Computed values

Calculations on perovskite RbUO3 with DFT-HSE06 (remark: doubtful) yield a calculated maximum gap around the Fermi energy of 3.400 eV. Calculations on Mn3 S4 Sc1 in Pm-3m, No. 221 with DFT-HSE06 (remark: not the ground state) yield a net spin moment of 1.75 μ_B/atom.